{"compound": "pristine Cu(111)", "system": "ordered monolayer of the phosphonic acid C12H24F3O3P (R-PO(OH)2 → RPO3H* + ½ H2, R = 12,12,12-trifluorododecyl), packing density 3.64 molecules/nm², 1 per supercell", "method": "optB88-vdW on rev-vdW-DF2 geometries", "remark": "not checked against measurements", "ΔE_rxn per molecule (vs uncoated surface + gas, negative if favourable) [eV]": -2.81}